Computed values

| Formula | Space group | Theory | Energy of formation [eV/atom] |
|---|---|---|---|
| NaTb(SO4)2·H2O | P3121 | r²SCAN | -2.0 |
| Ca2HfTiN4 | P2/m | r²SCAN | -1.7 |
| Ca2Y2Pd3 | R-3m | r²SCAN | -0.7 |
| Ti3SnN | Cmcm | r²SCAN | -1.1 |
| C22H13BrO3 | P-1 | r2SCAN+rVV10 | -0.1 |
| Sr2YCu2MnO7 | Ima2 | r2SCAN+U | -2.4 |
| SrCe2ZnN4 | Cmcm | r²SCAN | -1.2 |
| CaCu2Sn | P63/mmc | r²SCAN | -0.3 |
| Nb3WMo4 | P4/mmm | r²SCAN | -0.1 |
| CeSiI | P-3m1 | r2SCAN+rVV10 | -1.2 |
| K2ThF7 | C2/c | r²SCAN | -3.5 |
| KTeS3 | P-1 | r2SCAN+rVV10 | -0.5 |
| SrAu5 | F-43m | r²SCAN | -0.5 |
| Sr3Ni4Zn4 | I-43m | r²SCAN | -0.2 |
| Cu6GaSn | Pmm2 | r²SCAN | 0.0 |
| RbSrBr3 | R-3 | r2SCAN+rVV10 | -2.2 |